Calculated properties

Within DFT-r2SCAN, a (150) slab of Hf-Fe compound HfFe (space group Cmcm) is found to have a work function of 3.79 eV. YAu3O6 (space group P21/c) was studied in DFT-r2SCAN, where its computed least direct gap equals 2.15 eV. Within HSEsol, the terbium magnesium sulfide Tb2MgS4 (space group Fd-3m) is found to have a volume of 24.3 Å³ per atom. the strontium molybdenum oxide SrMo2O4 (space group P4/mbm) was studied in DFT-r2SCAN, where its formation energy equals -2.31 eV per atom. Within DFT-r2SCAN, a (114) slab of nickel thorium nitride NiTh4N4 (space group I4/mmm) (no spin) is found to have a surface energy of 1.59 J/m². the zinc hafnium nitride Zn4HfN4 (space group C2/c) was studied in DFT-r2SCAN, where its formation energy equals -0.53 eV per atom. Within DFT-r2SCAN, Fe7OsPt8 (space group I4/mmm) is found to have a self-consistent anisotropy field in r2SCAN of 22.8 T, a self-consistent magnetic hardness κ in r2SCAN of 2.95, a self-consistent bound on the energy product in r2SCAN of 343 kJ/m³ and a magnetisation μ0M in r2SCAN of 1.31 T. the iridium oxide Ir3O5 (space group Pm) was studied in DFT-r2SCAN (remark: the magnetic order is undecided), where its magnetic moment equals 0.01 μB per atom. Within DFT-r2SCAN, the lithium molybdenum telluride Li2MoTe3 (space group P-1) is found to have a density of 4.94 g/cm³, an energy above competing phases of 64 meV/atom, a cohesive energy of 3.28 eV/atom and a states at Fermi level of 0.10 per eV per atom. the cobalt aluminum silicide Co2Al2Si (space group P-3m1) was studied in DFT-r2SCAN, where its formation energy equals -0.45 eV per atom. Within DFT-r2SCAN, a (021) slab of nickel beryllium silicide Ni2BeSi (space group P21) (no spin) is found to have a surface energy of 2.21 J/m². Within DFT-r2SCAN, the (110) surface of B20 FeGe (space group P213) is found to have a work function of 4.87 eV. Zr5Al3C2 (space group Immm) was studied in PET-MAD, harmonic, on a structure that the potential relaxed and DFT didn't, where its lowest optical phonon at Γ (negative if imaginary) by a learned potential equals 78 cm⁻¹, its highest phonon at Γ without the LO shift by a learned potential equals 528 cm⁻¹, its lowest phonon among the waves that double the cell (negative if imaginary) by a learned potential equals -118 cm⁻¹, its most imaginary phonon (negative, or 0 if there is none) by a learned potential equals -118 cm⁻¹ and its top of the phonon spectrum by a learned potential equals 576 cm⁻¹. perovskite CaCrO3 was studied in r²SCAN+U, where its volume equals 10.5 Å³ per atom. Within HSEsol, the francium scandium indium chloride Fr2ScInCl6 (space group Fm-3m) is found to have a formation energy of -1.99 eV per atom. the strontium niobium vanadium oxide Sr2NbVO6 (space group I41/amd) was studied in DFT-r2SCAN, where its volume equals 12.4 Å³ per atom. LiScGeS4 (space group Pnma) was studied in G₀W₀@r²SCAN, before the exciton, where its computed band gap by G0W0, before the exciton equals 3.29 eV. Within DFT-r2SCAN, the titanium gallium germanide Ti6GaGe (space group Fm-3m) (remark: the magnetic order is undecided) is found to have a largest atomic moment of 0.35 μB, a magnetisation of 0.00 T, a size of the spin polarisation at Fermi level of 0.00 % and a lead of parallel spins over the best other order of -2 meV per magnetic atom. Within DFT-r2SCAN, the barium tantalum tungsten oxide Ba5Ta2W2O13 (space group Cmcm) is found to have a formation energy of -2.89 eV per atom. Within DFT-r2SCAN, the platinum gold iridium oxide Pt2Au2IrO5 (space group Pmn21) is found to have a formation energy of -0.49 eV per atom. Within DFT-r2SCAN, BaLaSbO5 (space group P21/c) (no spin) is found to have a formation energy of -2.67 eV per atom. the Ti-Au-Ga compound Ti2AuGa (space group Cmcm) was studied in DFT-r2SCAN (remark: the magnetic order is undecided), where its magnetic moment equals 0.00 μB per atom. Ti2VSiP5 (space group P4/nmm) was studied in r²SCAN+rVV10, where its formation energy equals -0.65 eV per atom. the zinc nickel oxide Zn2Ni2O5 (space group Pc) was studied in r²SCAN+U, where its formation energy equals -1.24 eV per atom. the nickel iron nitride NiFeN (space group P4/mmm) was studied in DFT-r2SCAN (remark: the magnetic order is undecided), where its largest atomic moment equals 2.65 μB, its magnetisation equals 1.15 T, its size of the spin polarisation at Fermi level equals 24 % and its lead of parallel spins over the best other order equals 2 meV per magnetic atom. La5CuTi2O7S5 (space group Pmm2) was studied in DFT-r2SCAN, where its computed band gap equals 0.00 eV. Measurements on La5CuTi2O7S5 (Pnma) find a band gap of 1.9 eV. Within DFT-r2SCAN, Li2Mn4GeSbN2 (space group P4/mmm) is found to have a density of 5.79 g/cm³, an energy above competing phases of 40 meV/atom, a cohesive energy of 3.70 eV/atom and a states at Fermi level of 0.27 per eV per atom. Within r²SCAN with spin-orbit coupling, self-consistent, the Sr-Mn-Bi compound SrMnBi2 (space group I4/mmm) is found to have a self-consistent anisotropy constant K in r2SCAN of 1.61 MJ/m³ and a self-consistent anisotropy energy per magnetic atom in r2SCAN of 1.234 meV. Within DFT-r2SCAN, the barium calcium iridium oxide Ba2CaIrO6 (space group Fm-3m) is found to have a magnetisation of 0.00 T. the V-Pd-Au compound VPdAu (space group C2/c) was studied in DFT-r2SCAN, where its formation energy equals -0.26 eV per atom. Within r²SCAN+rVV10, the copper mercury ruthenium selenide Cu2HgRuSe4 (space group R-3m) is found to have a formation energy of -0.18 eV per atom. A (001) slab of tantalum telluride Ta5Te (space group P4/mmm) was studied in DFT-r2SCAN, where its surface energy equals 0.02 J/m².